Calculated properties

r²SCAN+rVV10 gives the (010) face of monoclinic PbS2 (P2, no. 3) a surface energy σ of 0.4 J/m^2.
r2SCAN meta-GGA predicts that the (31-1) face of monoclinic HfTiNb4O8N4 (P21, no. 4) has a surface energy σ of 1.3 J/m^2.
r2SCAN meta-GGA gives the (1-10) face of triclinic Rb3As4OBr4Cl2F7 (P1, no. 1) a surface energy σ of 0.1 J/m^2.
r2SCAN meta-GGA predicts that the (100) face of triclinic TlGaSi2O6 (P1, no. 1) (remark: may be polar) has a surface energy σ of 1.0 J/m^2.
r2SCAN meta-GGA gives the (100) face of perovskite CaMnO3 (Pnma, no. 62) a surface energy σ of 1.4 J/m^2.
r2SCAN meta-GGA gives the (001) face of tetragonal SrCa2PbSe4 (P4/mmm, no. 123) a surface energy σ of 0.4 J/m^2.
r2SCAN meta-GGA predicts that the (201) face of monoclinic Sr5Ge2N6 (C2/c, no. 15) (remark: perhaps lowered by a distortion) has a surface energy σ of 0.9 J/m^2.
r2SCAN meta-GGA gives the (103) face of tetragonal K2Zn2As2Br (I4/mmm, no. 139) a surface energy σ of 0.4 J/m^2.
r2SCAN meta-GGA gives the (01-14) face of trigonal Hf3TaBe4Ge4 (P-3m1, no. 164) a surface energy σ of 1.5 J/m^2.
r2SCAN meta-GGA predicts that the (11-1) face of monoclinic Co6NiCuB4 (Pm, no. 6) has a surface energy σ of 2.7 J/m^2.
r2SCAN meta-GGA predicts that the (001) surface of LiMgMn2GeAs (P4mm) has a surface energy σ of 0.7 J/m^2.
r²SCAN+rVV10 gives the (12-32) face of rhombohedral ClO3F (R3m, no. 160) a surface energy σ of 0.1 J/m^2.
r²SCAN+rVV10 predicts that the (100) face of orthorhombic Ga2Se3 (Cmc21, no. 36) has a surface energy σ of 0.5 J/m^2.
r²SCAN+rVV10 gives the (001) face of tetragonal LiAgHg2CdTe4 (P-42m, no. 111) a surface energy σ of 0.3 J/m^2.
r2SCAN meta-GGA predicts that the (331) face of half-Heusler ScAuSn (F-43m, no. 216) (remark: may be polar) has a surface energy σ of 1.4 J/m^2.
r²SCAN+rVV10 predicts that the (20-1) face of monoclinic In3AsSe3 (Cm, no. 8) (remark: may be polar) has a surface energy σ of 0.6 J/m^2.
r2SCAN meta-GGA predicts that the (130) face of orthorhombic Nd3WCr2B12 (Cmmm, no. 65) has a surface energy σ of 2.5 J/m^2.
r2SCAN meta-GGA predicts that the (0001) face of rhombohedral Be2BN (R-3m, no. 166) has a surface energy σ of 1.1 J/m^2.
r2SCAN meta-GGA gives the (101) face of monoclinic Ti2Tc2C3 (C2/m, no. 12) a surface energy σ of 2.1 J/m^2.
r2SCAN meta-GGA gives the (20-1) face of monoclinic Rb2MoO4 a surface energy σ of 0.2 J/m^2.
r²SCAN+rVV10 predicts that the (01-11) face of trigonal AuSn2 (P-3m1, no. 164) has a surface energy σ of 0.7 J/m^2.
r²SCAN+D4 predicts that the (1-21) surface of SiB2C4SOClF27 (P1) has a surface energy σ of 0.1 J/m^2.
r2SCAN meta-GGA gives the (10-10) face of hexagonal HgSn4 (P6/mmm, no. 191) a surface energy σ of 0.3 J/m^2.
r2SCAN meta-GGA gives the (401) face of monoclinic Zn8Si18O41(BO3)2 (C2, no. 5) a surface energy σ of 1.0 J/m^2.